DFT results

compound; symmetry; case; functional; remark; result
ferroelectric orthorhombic hafnium dioxide; -; Al incorporated on the Hf sublattice adjacent to Ti incorporated on the Hf sublattice (Al_Hf–Ti_Hf), most favourable atomic arrangement for each defect charge; DFT-HSE06; "the pair may not be bound; the supercell may bias an open shell's anisotropy; not checked against measurements"; "lowest eigenvalue of the elastic dipole tensor in charge state -3, with the Fermi level at the VBM (positive for lattice expansion) -0.8 eV; middle principal elastic dipole moment at charge -3, Fermi level at VBM (sign convention: positive expands the crystal) 3.4 eV; highest principal component of the elastic dipole tensor, P_max (charge state -3, Fermi level at the valence band maximum, positive for expansion of the host) 12.3 eV"
4H-SiC; P63mc; B on C's site next to Ge on Si's site, in its lowest form at each charge; DFT-HSE06; "the spin is unsure; not checked against measurements"; "lowest eigenvalue of the elastic dipole tensor in charge state +1, with the Fermi level at the VBM (positive for lattice expansion) 7.9 eV; middle principal elastic dipole moment at charge +1, Fermi level at VBM (sign convention: positive expands the crystal) 9.2 eV; highest principal component of the elastic dipole tensor, P_max (charge state +1, Fermi level at the valence band maximum, positive for expansion of the host) 14.6 eV"
wurtzite GaN; P63mc; Be on Ga's site next to interstitial Be, in its lowest form at each charge; DFT-r2SCAN; not checked against measurements; "lowest eigenvalue of the elastic dipole tensor in charge state +1, with the Fermi level at the VBM (positive for lattice expansion) -5.6 eV; middle principal elastic dipole moment at charge +1, Fermi level at VBM (sign convention: positive expands the crystal) -2.8 eV; highest principal component of the elastic dipole tensor, P_max (charge state +1, Fermi level at the valence band maximum, positive for expansion of the host) 3.5 eV"